Simulation summary

Mg₇Be₁₅Ga₂Te₂₄ in P1 by HSEsol → heat of formation -0.56 eV atom⁻¹
MgRhGa2 in Cmcm by r2SCAN meta-GGA → heat of formation -0.53 eV atom⁻¹
Si37C35 in P3m1 by r2SCAN meta-GGA → heat of formation -0.23 eV atom⁻¹
ZnAl2GeP4 in I-42m by HSE06 hybrid DFT → heat of formation -0.51 eV atom⁻¹
Pt₃Rh₄Se₁₁S₂ in P3 by r²SCAN+rVV10 → heat of formation -0.44 eV atom⁻¹
Nb3Pd2Pt5Au2 in Cm by r2SCAN meta-GGA → heat of formation -0.54 eV atom⁻¹
RbSc₂OTe₂ in P4/mmm by r2SCAN meta-GGA → heat of formation -2.04 eV atom⁻¹
(CO₂)(SO₂F₂) in P4̄2₁m by r²SCAN+rVV10 → heat of formation -1.55 eV atom⁻¹
NiAlP in F4̄3m by r2SCAN meta-GGA → heat of formation -0.56 eV atom⁻¹
RbNi₉CuZn₈Te₂ in I4̄m2 by r2SCAN meta-GGA → heat of formation -0.27 eV atom⁻¹
ScTa₅O₁₄ in C2 by r2SCAN meta-GGA → heat of formation -3.17 eV atom⁻¹
NaSc₂SnO₂ in P3̄m1 by r2SCAN meta-GGA → heat of formation -2.14 eV atom⁻¹
RbMo₃O₆ in P2₁/m by r2SCAN meta-GGA → heat of formation -2.06 eV atom⁻¹
ZnGe2Te in P-3m1 by r2SCAN meta-GGA → heat of formation -0.05 eV atom⁻¹
BaSrNF in R3m by r²SCAN+rVV10 → heat of formation -2.07 eV atom⁻¹
Pr₃Ag₃Sb₄ in I4̄3d by r²SCAN+rVV10 → heat of formation -0.83 eV atom⁻¹
OsPTe in P2₁/c by r2SCAN meta-GGA → heat of formation -0.43 eV atom⁻¹
Zr₁₅C₁₃O₄ in P3̄m1 by r2SCAN meta-GGA → heat of formation -1.45 eV atom⁻¹
Sc₆Se₅ in C2/m by r2SCAN meta-GGA → heat of formation -1.61 eV atom⁻¹
CuSeO₄ in P1̄ by r²SCAN+U+rVV10 → heat of formation -0.76 eV atom⁻¹; vs observed: CuSeO4 (phase not stated): formation enthalpy -0.82652 eV/atom (298 K)
RbBa7Sc4Nb4O24 in P-43m by r2SCAN meta-GGA → heat of formation -3.30 eV atom⁻¹
K₂SeO₃ in P3̄m1 by r2SCAN meta-GGA → heat of formation -1.60 eV atom⁻¹; vs observed: K2SeO3 (phase not stated): formation enthalpy -982 kJ/mol (298 K)
MgGa₂Se₄ in P2/m by r²SCAN+rVV10 → heat of formation -0.87 eV atom⁻¹
Ir₂Pt in P3̄m1 by r2SCAN meta-GGA → heat of formation 0.02 eV atom⁻¹